DFT results

formula  space group  system  method  remark  result
fluorite-type nickel disilicide  -  [001], [110] shear strain component = +1.5%  revPBE  -  density of states within about 0.2 eV of the Fermi level 0.306 states/eV per atom; mean Fermi velocity 6.814 10⁵ m/s
SnMoS2Se2  P3m1  +1.6% equibiaxial strain in (0001)  r²SCAN+rVV10  -  density of states within about 0.2 eV of the Fermi level 0.150 states/eV per atom
LiAu2  P-3m1  +3.6% equibiaxial strain in (0001)  GGA-PBE  -  density of states within about 0.2 eV of the Fermi level 0.253 states/eV per atom; mean Fermi velocity 11.63 10⁵ m/s; mean in-plane stress, positive in tension 6.630 GPa
L12 TiPt3  Pm-3m  -  GGA-PBEsol  doubtful  density of states within about 0.2 eV of the Fermi level 0.361 states/eV per atom
Mn2AlAs3  P-6m2  external pressure of 6 GPa  GGA-PBEsol  doubtful: the run may have ended in a false, metastable or unconverged electronic or spin state  density of states within about 0.2 eV of the Fermi level 0.846 states/eV per atom; spin polarisation near the Fermi level -41.47 %; largest spin moment on one atom 2.519 μB
CuCo7  P4/mmm  -1.5% equibiaxial strain in (001)  r²SCAN  -  density of states within about 0.2 eV of the Fermi level 0.685 states/eV per atom; spin polarisation near the Fermi level -63.66 %; largest spin moment on one atom 1.877 μB
ordered TiSi0.5Ge0.5  Pmmm  +2% equibiaxial strain in (001)  SCAN  -  density of states within about 0.2 eV of the Fermi level 0.519 states/eV per atom
WTi2CrN4  P-3m1  constrained to the WMo2CrN4 lattice  revPBE  -  density of states within about 0.2 eV of the Fermi level 0.499 states/eV per atom; spin polarisation near the Fermi level -25.33 %; largest spin moment on one atom 1.657 μB
ordered Hf0.25Zr0.75N  R-3m  uniaxial strain ∥ [0001]: -2.25%  AM05  -  density of states within about 0.2 eV of the Fermi level 0.291 states/eV per atom
TiPdSi2  P21/m  +0.8% equibiaxial strain in (100)  GGA-PBE  -  density of states within about 0.2 eV of the Fermi level 0.351 states/eV per atom; energy relative to the unstrained cell 0.944 meV/atom; mean in-plane stress, positive in tension 1.334 GPa
Sc2B2SbP3  Fmm2  constrained to the Al2B2SbP3 lattice  GGA-PBEsol  -  density of states within about 0.2 eV of the Fermi level 0.330 states/eV per atom
PtCu3Sn4  P2/m  +2% equibiaxial strain in (010)  DFT-LDA  -  density of states within about 0.2 eV of the Fermi level 0.338 states/eV per atom; energy relative to the unstrained cell 5.177 meV/atom; mean in-plane stress, positive in tension 2.204 GPa